Calculated properties

half-Heusler TiPtSn in F-43m by r2SCAN meta-GGA → lattice thermal conductivity along a at 300 K by the Boltzmann equation in r2SCAN 18.56 W/(m K), lattice thermal conductivity along b at 300 K by the Boltzmann equation in r2SCAN 18.56 W/(m K), lattice thermal conductivity along c at 300 K by the Boltzmann equation in r2SCAN 18.56 W/(m K), free path beyond which half of the heat is carried at 300 K by the Boltzmann equation in r2SCAN 144.0 nm, mean lattice thermal conductivity with one isotope of each element at 300 K by the Boltzmann equation in r2SCAN 19.05 W/(m K), share of the heat-carrying phonons' scattering that is by four-phonon collisions at 300 K by the Boltzmann equation in r2SCAN 4.4 %
HgGa4Sb4Te in R3m by r2SCAN+rVV10 → lattice thermal conductivity along a at 300 K by the Boltzmann equation in r2SCAN 4.17 W/(m K), lattice thermal conductivity along b at 300 K by the Boltzmann equation in r2SCAN 4.17 W/(m K), lattice thermal conductivity along c at 300 K by the Boltzmann equation in r2SCAN 1.02 W/(m K), free path beyond which half of the heat is carried at 300 K by the Boltzmann equation in r2SCAN 24.1 nm, mean lattice thermal conductivity with one isotope of each element at 300 K by the Boltzmann equation in r2SCAN 3.17 W/(m K), share of the heat-carrying phonons' scattering that is by four-phonon collisions at 300 K by the Boltzmann equation in r2SCAN 25.0 %
Lu2O2(O2) in C2/m by r2SCAN meta-GGA → lattice thermal conductivity along a at 300 K by the Boltzmann equation in r2SCAN 22.46 W/(m K), lattice thermal conductivity along b at 300 K by the Boltzmann equation in r2SCAN 21.75 W/(m K), lattice thermal conductivity along c at 300 K by the Boltzmann equation in r2SCAN 18.13 W/(m K), free path beyond which half of the heat is carried at 300 K by the Boltzmann equation in r2SCAN 68.7 nm, mean lattice thermal conductivity with one isotope of each element at 300 K by the Boltzmann equation in r2SCAN 20.82 W/(m K), share of the heat-carrying phonons' scattering that is by four-phonon collisions at 300 K by the Boltzmann equation in r2SCAN 3.0 %
scandium aluminate perovskite in Pnma by r2SCAN meta-GGA → lattice thermal conductivity along a at 300 K by the Boltzmann equation in r2SCAN 11.69 W/(m K), lattice thermal conductivity along b at 300 K by the Boltzmann equation in r2SCAN 10.87 W/(m K), lattice thermal conductivity along c at 300 K by the Boltzmann equation in r2SCAN 12.66 W/(m K), free path beyond which half of the heat is carried at 300 K by the Boltzmann equation in r2SCAN 40.4 nm, mean lattice thermal conductivity with one isotope of each element at 300 K by the Boltzmann equation in r2SCAN 11.77 W/(m K), share of the heat-carrying phonons' scattering that is by four-phonon collisions at 300 K by the Boltzmann equation in r2SCAN 6.5 %